First-principles data

Calculations on tetragonal (P42/nmc) Hf0.5Zr0.5O2 with Y on 6.25% of the cation sites and compensating vacancies on 1.56% of the O sites (clamped to the polar phase's (001) plane at +3% biaxial strain, in its own lowest orientation, one quasi-random Hf15Zr15Y2O63 cell) with GGA-PBEsol (remark: not checked against measurements; the tetragonal cell is distorted, and is tetragonal only on average) yield a smallest of the three pseudocubic lattice parameters of 5.069 angstrom, an intermediate pseudocubic lattice parameter of 5.201 angstrom and a long-axis lattice parameter of the pseudocubic cell of 5.411 angstrom. Calculations on Hf₀.₅Zr₀.₅O₂ in the orthorhombic Pbcn structure with 3.12% Co on the cation sublattice and 1.56% charge-compensating vacancies on the O sublattice (unstressed, disorder represented by a single Zr₁₆Hf₁₅CoO₆₃ quasirandom cell) with GGA-PBEsol (remark: not checked against measurements) yield a smallest of the three pseudocubic lattice parameters of 4.947 angstrom, an intermediate pseudocubic lattice parameter of 5.198 angstrom and a long-axis lattice parameter of the pseudocubic cell of 5.676 angstrom. Calculations on tetragonal (P42/nmc) Hf0.5Zr0.5O2 with Ga on 6.25% of the cation sites and compensating vacancies on 1.56% of the O sites (clamped to the polar phase's (111) plane at +2% biaxial strain, in its own lowest orientation, one quasi-random Hf15Zr15Ga2O63 cell) with r²SCAN+rVV10 (remark: not checked against measurements; the tetragonal cell is distorted, and is tetragonal only on average) yield a smallest of the three pseudocubic lattice parameters of 5.079 angstrom, an intermediate pseudocubic lattice parameter of 5.084 angstrom and a long-axis lattice parameter of the pseudocubic cell of 5.230 angstrom. With r²SCAN, we obtain for N:Hf₀.₅Zr₀.₅O₂ (antipolar Pbca, N on 6.25% of anion sites, compensating V_O on 3.12% of O sites) (unstressed, disorder represented by a single Hf₁₆Zr₁₆O₅₈N₄ quasirandom cell) (remark: not checked against measurements) a smallest of the three pseudocubic lattice parameters of 5.041 angstrom, an intermediate pseudocubic lattice parameter of 5.112 angstrom and a long-axis lattice parameter of the pseudocubic cell of 5.218 angstrom.